DFT results

According to r2SCAN, Sc2Ru6BC [Fm-3m] has a computed E_g of 0.0 eV.
According to HSE06, C14H32B2MnO18 [P-1] has a computed E_g of 3.5 eV.
According to HSE06, Cs3TiF8 [Cmcm] has a computed E_g of 4.4 eV.
According to HSE06, Rb2KRhH6 [Fm-3m] has a computed E_g of 4.5 eV.
According to HSE06, AuRhTe4 [P2/m] has a computed E_g of 0.0 eV.
At the r2SCAN+U level, Cs2KU2O7 [Cmcm] shows a computed E_g of 1.4 eV.
According to HSE06, Cu6NbVTe8 [P-42m] has a computed E_g of 1.4 eV.
According to HSE06, Ni3O4 [C2/m] has a computed E_g of 1.5 eV.